Simulation summary

CsAu2P in #63, (0 1 0) slab, 14.4 Å slab | hybrid DFT (HSE06) | calculated band gap Eg: 1.67 eV
Ti4GeC2Bi in #187, (11-20) slab, 4.7 Å slab | DFT (PBEsol) | calculated band gap Eg: 0.00 eV
ZrTiGeSi3 in C2, (100) surface, 8.7 Å film | DFT (LDA) | calculated band gap Eg: 0.00 eV
Mn2ZnC in #194, (10-10) slab, 7.3 Å slab | DFT (PBEsol) | calculated band gap Eg: 0.00 eV